At the MACE-MPA-0 (machine-learned potential) level, triclinic Ag2HgSiSeTe3 (P1) shows a transverse speed of sound in a polycrystal of 1.095 km/s and an elastic Debye temperature of 115.4 K.
According to TM, orthorhombic YSiNO2 (Imma) (remark: doubtful: it includes the strain energy of another functional's geometry) has a formation energy of -2.5 eV/atom.